Relaxed structures from a DFT study of the etch step (*NH)2(*O)Si(OH) + H2O(g) → (*NH)(*O)Si(OH)2 + *NH2 (H2O breaking the Si-N back bond, with a neighbouring group of the surface as the proton's relay) on amorphous Si2N2O with 1.7 NH2, 3.4 OH and 3.4 NH per nm²

They can include metastable forms, forms that only their symmetry keeps from distorting, and reference structures, such as a clean host or a free molecule. Many lattices were held, and may come from another functional. Learned potentials proposed many of the starting structures, and made any amorphous part.

A slab (26 H, 38 N, 19 O and 35 Si atoms), relaxed in r2SCAN+rVV10 with the first 43 atoms held:
118
Lattice="10.922 0 0 0.0679 10.7905 0 0 0 25" pbc="T T F"
H 0.708 9.594 6
H 10.115 7.177 6.79
N 0.896 10.101 6.853
H 7.608 5.787 6.981
H 4.85 7.588 7.139
H 3.106 3.447 7.18
H 0.412 4.178 7.15
H 6.426 8.573 7.28
H 3.903 5.499 7.486
H 7.761 3.693 7.649
O 9.733 1.228 7.785
H 4.053 0.94 7.923
N 7.094 8.241 7.956
Si 10.594 10.637 7.956
N 2.712 3.195 8.079
Si 4.576 6.609 8.206
Si 7.427 6.565 8.23
Si 10.137 7.73 8.165
N 9.49 9.339 8.226
N 7.232 0.273 8.261
Si 1.631 9.395 8.302
H 3.095 9.39 8.338
N 7.762 3.068 8.436
Si 1.142 3.917 8.402
H 6.286 0.528 8.525
Si 8.35 1.5 8.583
N 0.922 7.84 8.628
Si 3.59 1.934 8.909
Si 7.85 9.495 8.861
N 6.018 6.035 9.082
N 8.939 6.819 9.06
N 0.775 10.541 9.269
N 3.588 7.161 9.469
O 0.424 2.97 9.571
N 1.164 5.246 9.554
Si 1.85 6.815 9.665
O 4.874 2.335 9.835
O 2.588 1.441 10.069
Si 8.107 3.356 10.133
N 8.503 1.684 10.304
N 9.365 4.446 10.44
Si 9.002 6.091 10.548
Si 0.161 4.258 10.594
Si 1.464 0.43 10.613
N 7.659 9.663 10.612
Si 6.155 5.459 10.715
N 6.689 3.829 10.952
Si 3.835 7.165 11.191
Si 7.777 0.541 11.26
Si 5.573 2.564 11.284
N 7.502 6.331 11.347
O 10.328 6.607 11.306
O 2.442 10.01 11.276
N 2.104 7.238 11.351
O 4.788 5.872 11.489
N 0.45 1.025 11.903
N 6.277 1.113 11.964
Si 1.801 8.754 12.081
N 0.133 9.082 12.109
O 4.409 8.347 12.158
O 4.587 3.354 12.274
N 0.393 4.011 12.342
Si 7.964 9.221 12.32
N 8.813 10.73 12.538
Si 10.405 7.619 12.589
Si 10.477 10.6 12.7
Si 0.831 2.417 12.876
Si 7.935 6.429 12.988
N 8.797 7.909 12.978
N 2.448 2.281 13.34
Si 5.915 0.195 13.444
N 6.635 9.353 13.412
Si 3.701 3.394 13.597
Si 10.661 5.047 13.721
N 8.907 5.163 13.659
N 0.336 6.699 13.737
N 2.33 8.619 13.727
Si 3.993 8.991 13.656
N 4.29 10.708 13.7
O 3.341 4.888 14.105
N 6.794 6.457 14.249
O 10.918 2.131 14.276
O 10.733 10.448 14.328
Si 3.251 1.153 14.397
O 6.596 1.006 14.698
Si 6.483 8.144 14.712
O 6.775 3.726 14.809
Si 1.407 7.589 14.779
N 4.381 2.431 14.864
Si 7.706 5.057 14.925
N 4.821 8.325 14.984
Si 0.35 0.859 15.241
N 0.13 4.556 15.302
Si 6.028 2.382 15.366
H 5.413 5.864 15.404
N 2.039 0.665 15.504
H 10.83 9.025 15.541
H 0.221 3.6 15.586
Si 3.349 5.266 15.707
H 4.305 7.782 15.662
H 0.765 5.15 15.814
N 2.361 6.641 15.848
O 0.562 8.418 15.914
O 7.425 8.458 16.003
H 2.315 10.692 16.141
O 4.896 5.523 16.16
H 7.898 7.679 16.339
N 8.3 5.4 16.481
H 3.165 3.276 16.638
H 9.299 5.215 16.556
H 9.585 0.882 16.69
O 10.545 0.951 16.681
O 2.738 4.14 16.711
H 2.155 6.913 16.805
N 6.328 2.266 17.035
H 7.806 5.026 17.28
H 6.234 1.365 17.482
H 6.012 3.004 17.648
